First-principles data

[r2SCAN+rVV10] Nb1 S3 V1 (P6_322): density ρ = 4.70 g cm⁻³, decomposition energy ΔEd (compound minus competing phases) = 21 meV atom⁻¹, cohesion energy = 5.54 eV atom⁻¹, total density of states (TDOS) at EF = 0.03 per eV per atom
[DFT-r2SCAN] Rh1 Sc1 Si1 (Pnma): density ρ = 6.12 g cm⁻³, decomposition energy ΔEd (compound minus competing phases) = -78 meV atom⁻¹, cohesion energy = 5.89 eV atom⁻¹, total density of states (TDOS) at EF = 0.35 per eV per atom
[DFT-PBEsol] Pd1 V1 Zn6 (P4/mmm): density ρ = 8.29 g cm⁻³, decomposition energy ΔEd (compound minus competing phases) = 86 meV atom⁻¹, total density of states (TDOS) at EF = 0.40 per eV per atom
[DFT-r2SCAN] Al1 Ge2 Mo1 N5 (Cmc2_1): density ρ = 5.72 g cm⁻³, cohesion energy = 5.15 eV atom⁻¹
[DFT-r2SCAN] ordered MnHg0.5Cd0.5 (I4/mmm): density ρ = 9.75 g cm⁻³, decomposition energy ΔEd (compound minus competing phases) = 52 meV atom⁻¹, cohesion energy = 1.95 eV atom⁻¹, total density of states (TDOS) at EF = 0.44 per eV per atom
[r2SCAN+rVV10] Bi2 Se5 Si1 (P-1): density ρ = 6.17 g cm⁻³, decomposition energy ΔEd (compound minus competing phases) = 92 meV atom⁻¹, cohesion energy = 3.30 eV atom⁻¹
[r2SCAN+rVV10] Al1 Bi1 Pt1 Se4 (C2/m): density ρ = 7.21 g cm⁻³, decomposition energy ΔEd (compound minus competing phases) = 76 meV atom⁻¹, cohesion energy = 3.89 eV atom⁻¹
[r2SCAN+rVV10] Ag2 Co1 Ge2 Te5 (P-3): density ρ = 7.02 g cm⁻³, decomposition energy ΔEd (compound minus competing phases) = 97 meV atom⁻¹, cohesion energy = 3.21 eV atom⁻¹, total density of states (TDOS) at EF = 0.33 per eV per atom